Simulation summary

Calculations on trigonal Ge₅Si (P3̄m1, No. 164) (-2% (0001) biaxial strain) with Tersoff (force field) yield a V/N of 21.5 Å³/atom. Calculations on orthorhombic Si₄Ti₃W (Pmm2, No. 25) (under 2 GPa) with PET-OMat-S (machine-learned potential) yield a V/N of 14.7 Å³/atom.